| Compound | Symmetry | Case | Functional | Remark | Formation energy [eV] |
|---|---|---|---|---|---|
| cubic Sb3Sr4 | I-43d, no. 220 | neutral Sb_Sr, 28-atom supercell, Sr-rich conditions | LAK | doubtful: it includes the strain energy of another functional's geometry | 4.14 |
| rhombohedral I6K2ScTl | R3, no. 146 | neutral Tl_I (site 1 of 2), pure-element reservoirs, 30-atom supercell | PBEsol | - | 3.22 |
| hexagonal B2Bi2Rh6Sn3 | P-62m, no. 189 | neutral V_Bi, pure-element reservoirs, 26-atom supercell | PBEsol | - | 2.14 |
| Au2Cu3InSn6 | Cm | neutral Sn vacancy (next to 2 Au, 3 Cu, 1 In and 3 Sn), 36-atom cell, from the pure elements | BEEF-vdW | doubtful: it includes the strain energy of another functional's geometry | -0.49 |
| Ca2TiPd3Sb4 | P-4m2 | neutral Sb-on-Pd antisite (4-fold site), 30-atom cell, from the pure elements | PBEsol | - | 2.00 |
| hexagonal AgCa2Pd3 | P6_3/mmc, no. 194 | neutral V_Ag, pure-element reservoirs, 36-atom supercell | r²SCAN | - | 1.05 |
| orthorhombic ordered InCl0.25I0.75 | Cmmm, no. 65 | neutral I_Cl, pure-element reservoirs, 32-atom supercell | r²SCAN+rVV10 | doubtful: the cell's symmetry or starting geometry may have kept it from a lower structure | 0.40 |
| orthorhombic Ga2PtZr | Pnma, no. 62 | neutral Pt_Zr, pure-element reservoirs, 32-atom supercell | HSE06 | doubtful: it includes the strain energy of another functional's geometry | 2.36 |